SiSTe (P2_1/c), two-dimensional crystal, 1L by r2SCAN+D3(BJ) -> theoretical smallest direct gap 2.414 eV
IrRuLaAs2 (I-4m2) by HISS -> theoretical band gap 0.0 eV
nickel aluminum oxide spinel, Ge_Al center, on 1 of 16 sublattice sites by r2SCAN -> lattice constant a 8.100 Å, mean distance from the doped site to its 6 nearest neighbours 1.915 Å
AlScRb2F4Cl4 (I4/mmm) by LDA -> longitudinal speed of sound in a polycrystal 5.640 km/s, transverse speed of sound in a polycrystal 3.193 km/s, elastic Debye temperature 390.0 K
CrTi2CN2 (Immm), N_i^{0} center, 30-atom supercell by r2SCAN -> density of states within about 0.4 eV of the Fermi level 0.236 states/eV per atom, spin polarisation near the Fermi level -27.51 %, net spin moment of the cell 11.06 μB, largest spin moment on one atom 2.281 μB
Pd6CoMn (P4/mmm), V_Co^{0} center, 32-atom supercell by HSE06 (remark: doubtful: the run may have ended in a false, metastable or unconverged electronic or spin state) -> density of states within about 0.4 eV of the Fermi level 0.500 states/eV per atom, spin polarisation near the Fermi level -52.75 %, net spin moment of the cell 32.22 μB
SnIn2Pd6Sb (Pmm2) by OFR2 -> density of states within about 0.4 eV of the Fermi level 0.466 states/eV per atom
LuRbFr2F6 (Fm-3m), (110) face, film 13.6 angstroms in thickness by r2SCAN -> theoretical band gap 5.2 eV
clinopyroxene ScNaGe2O6, (001) face, film 8.0 angstroms in thickness by BEEF-vdW -> theoretical band gap 1.9 eV
ordered Mg0.5Zn0.5S (P-4m2), In_Mg center, on 1 of 8 sublattice sites by HISS -> theoretical widest gap near the Fermi level 3.027 eV, theoretical gap between filled and empty levels 0.547 eV, net spin moment of the cell 1 μB, largest spin moment on one atom 0.266 μB
SnTa2 (I4/mmm) by r2SCAN+SOC -> density of states within about 0.2 eV of the Fermi level 0.396 states/eV per atom, mean Fermi velocity 5.021 10⁵ m/s
ordered In2Si0.5Ge0.5STe2 (Amm2) by LDA -> density of states within about 0.4 eV of the Fermi level 0.391 states/eV per atom
MnScF5 (C2/c), F_i^{0} center, relative to the pure elements, supercell of 28 atoms by r2SCAN -> formation energy -3.1 eV
Pd3Mo (I4/mmm), (100) face, film 5.7 angstroms in thickness by r2SCAN -> density of states within about 0.2 eV of the Fermi level 1.094 states/eV per atom
InAl4P4As (R3m), neutral In-on-Al antisite (site 2 of 4), 40-atom cell, from the pure elements by PBEsol -> formation energy 0.8 eV
ZnYAsO (R-3m), (11-20) face, film 5.9 angstroms in thickness by SOGGA -> ionization energy 4.2 eV
MoW5Ta (Fmm2), (100) face, film 7.9 angstroms in thickness by PBEsol -> work function 4.3 eV
Cs4Pd2Te3Se (Pm) by PBEsol -> bulk modulus 24 GPa
Mg4IrCu (P4/mmm), neutral Mg-on-Cu antisite, 24-atom cell by r2SCAN -> mean outward shift of the defect site's first shell of neighbours 0.123 Å, largest shift of a host atom 0.123 Å
ordered In0.5Al0.5S (I4/mcm), (100) face, film 11.7 angstroms in thickness by r2SCAN -> electron affinity 5.1 eV
ZnTi4 (Fmmm) by PBEsol+DMFT -> largest lasting moment of a d shell in the paramagnet 0.240 μB, largest instantaneous moment of a d shell 1.716 μB, mass enhancement of the quasiparticles 1.229
ordered Cd0.875Zn0.125S (Amm2), Ga_Cd center (site 2 of 5), on 1 of 14 sublattice sites by PBEsol -> theoretical widest gap near the Fermi level 0.988 eV, theoretical gap between filled and empty levels 0.000 eV
NiScC2, slab model of the (100) surface, approximately 8 Å thick by HISS -> theoretical band gap 0.0 eV
TaNbN (P-3m1), W substituting for Nb, 1 in 8 by r2SCAN-L (remark: doubtful: it includes the strain energy of another functional's geometry) -> substitution energy 1.5 eV